[LDA] Ta2MoO8 in #65: atomic volume = 13.5 A^3/atom
[WC] Pb4STe3 in #166, (0001) biaxial strain, ε = +1.5%: computed VBM–CBM gap = 0.45 eV
[GFN1-xTB (tight binding)] Mo6AgSe8 in #148: density of states within about 0.4 eV of the Fermi energy = 1.091 states/eV per atom
[PET-OMat-S (machine-learned potential)] Nb4W2Ta3 in #164: formation enthalpy = 0.00 eV atom⁻¹